Q: What does r²SCAN give for a Ga atom (bonded to 4 O; 2.94 Å from the defect) at an O vacancy (charge +2; the missing O was bonded to 1 In, 1 Ga and 2 Zn; nearest metals Zn at 2.1 Å, Zn at 2.3 Å, Ga at 2.3 Å, In at 2.6 Å and Ga at 2.9 Å) in non-crystalline In–Ga–Zn oxide with [In]:[Ga]:[Zn] = 1:1:4 (remark: such values missed their lab check; a learned potential made the glass)?
A: The ⁷¹Ga quadrupolar coupling constant C_Q is -12.4 MHz and the ηQ is 0.54.

Q: What does r2SCAN on HSE06 geometries give for a Mn_Si center in zincblende Si0.5Ge0.5 (space group No. 216) (an ordered alloy, charge +1, spin 1, about Td symmetry, nucleus: Si with 4 Ge at 2.40 Å, 5.55 Å from the atom with the most spin, mean of 6 alike) (remark: may be spin-contaminated; the isotropic part lacks core polarization)?
A: The Fermi-contact hyperfine coupling a for silicon-29 is -0.56 MHz and the silicon-29 dipolar hyperfine coupling constant (A∥ − A_iso)/2 is -0.26 MHz.

Q: What does HSE06 + one-dimensional multiphonon theory give for a F_O center in sinoite (disilicon dinitride oxide) (total magnetic moment 1 μB for q = 0 and 0 μB for q = -1, metastable configuration at q = -1) (remark: one charge is never the lowest (negative U); such values missed their lab check badly, and real capture can be far faster)?
A: The electron capture cross-section σn at 300 K via direct multiphonon emission, defect charge q = 0 before capture is 1.2e-14 cm², the electron capture cross-section σn at 150 K via direct multiphonon emission, defect charge q = 0 before capture is 1.3e-14 cm², the electron capture cross-section σn at 450 K via direct multiphonon emission, defect charge q = 0 before capture is 1.3e-14 cm², the nonradiative electron capture coefficient at 300 K, direct multiphonon emission, for a center initially in charge state 0 is 2.1e-07 cm³/s and the activation energy of the electron capture cross-section near 300 K, charge state 0 is 0.00 eV.

Task: estimate the r2SCAN ΔSCF on r2SCAN+rVV10 geometries result for a Hf atom (bonded to 4 O, and to 2 O of the surface) of intact adsorbed Hf(OMe)4 on hydroxyl-covered monoclinic ZrO2(-111) with a bridging OH density of 4.5 × 10¹⁴ cm⁻² (0.75 nm⁻² coverage) (remark: not checked against measurements; a bond of the surface opens; less sure for a transition metal in a compound).
Answer: Hf 4f7/2 XPS binding-energy shift relative to the Hf with 4 O neighbours in gas-phase Hf(OMe)4 -0.60 eV, initial-state part of the Hf 4f7/2 shift (relative to Hf bonded to 4 O in gaseous Hf(OMe)4) 0.64 eV and final-state (screening) part of the Hf 4f7/2 shift (relative to Hf bonded to 4 O in gaseous Hf(OMe)4) -1.24 eV

Q: What does r2SCAN+rVV10 give for the etch step (*Si)2(*SiCl)SiCl + Cl(g) → (*Si)2SiCl2 + *SiCl• (Cl• breaking the Si-Si dimer bond; biaxially strained by -2%) on (2×1) Si(100) with Cl on every dimer atom, one each (1.14 nm² surface cell) (remark: this method missed its lab check on barriers; a barrierless path may exist; its electronic state is in doubt; semilocal DFT tends to lower or remove radicals' barriers; the saddle may be that of another motion)?
A: The barrier height above an intermediate is 0.06 eV and the effective barrier, defined as the largest rise from any state to a later state is 0.06 eV.

Task: estimate the rev-vdW-DF2 result for an ordered monolayer of the thiol C18H38S (R-SH → RS* + ½ H2, R = octadecyl) on clean Re(0001) (coverage 3.81 molecules nm⁻², 1 per surface cell).
Answer: count of tail torsion angles in the gauche state 0 per cell, ⟨N_bonds⟩ (molecule–surface) 3 per molecule and mean d(S_mol–Re_surf) 2.46 Å

Q: What does TASK give for In on P's site near the interface of Al2O3 on In-terminated InP(001) (4.7 Å into the InP from interface 2, the lower cation-terminated (001) face of InP against Al2O3, at a site bonded to 4 In) (remark: one site in one model; a metastable level in HSE06; the same calculation in HSE06 missed its lab check)?
A: The +2/+1 trap level above the InP valence band edge is 0.20 eV and the +1/0 trap level above the InP valence band edge is 0.41 eV.

Task: estimate the DD-PBE0 on HSE06 geometries result for the As_N-Zn_Ga complex in wurtzite gallium nitride (charge 0, spin 1/2, about Cs symmetry, nucleus: N with 3 Ga at 1.92 to 1.93 Å and 1 Zn at 1.96 Å, 3.27 Å from the atom with the most spin).
Answer: ¹⁴N isotropic hyperfine coupling constant 6.31 MHz, dipolar hyperfine coupling T of ¹⁴N (A∥ = A_iso + 2T) 3.64 MHz, ¹⁴N quadrupole coupling constant e²qQ/h -0.69 MHz and Voronoi atomic spin population ρ 0.067 electrons

Q: What does PBEsol on rescaled r2SCAN geometries give for an unsupported 3.02-nm-thick nanosheet with (0001) faces, made of molybdenum phosphide (space group No. 187) (19 atomic layers, Mo-terminated on both sides, ordered H adlayer of 5.5 atoms/nm² on the top surface, T = 300 K, transport along [11-20]) (remark: not checked against measurements)?
A: The ballistic conductance normalised to width is 21.4 G₀/nm, the Sharvin conductance per unit cross section GSh/A is 0.553 ×10¹⁵ S/m², the bulk-normalized ballistic conductance per area is 0.881, the relative conductivity σ/σ_bulk (constant-τ approximation, same τ for both) is 0.567 and the fraction of the adsorbate-free film's ballistic conductance along the same lattice direction is 0.891.

Q: What does HSEsol give for the Mg_Al-Mg_Al complex in theta-alumina (lowest-energy structure taken separately for each charge) (remark: the supercell may bias an open shell's anisotropy; not checked against measurements)?
A: The biaxial strain coefficient of the formation energy, (001) plane, tensile strain positive, charge state q = 0 is -245 meV/% and the slope of defect formation energy vs. axial tensile strain, uniaxial stress in the [100] direction, q = 0 is -50 meV/%.

Task: estimate the RPBE result for an isolated Mo adatom on a pseudomorphic Ru monolayer on Pt(111) (remark: the same calculation in r2SCAN+rVV10 missed its lab check on metal adatoms; the added element's arrangement is assumed).
Answer: Eb of the adatom relative to the free atom (negative = bound) -5.721 eV

Task: estimate the HSE06-D3(BJ)//r2SCAN+rVV10 with a ωB97M-V cluster correction result for the reaction N-H* + SiMe2Cl2 → N-SiMe2Cl* + HCl (first ligand exchange) on NH2/NH-terminated β-Si3N4(0001) (6.0 and 6.0 nm⁻², respectively) (1.50 nm² supercell) (remark: r2SCAN+rVV10 missed its lab check on barriers).
Answer: activation energy from the adsorbed state 0.68 eV and barrier height measured from the separated reactants 0.17 eV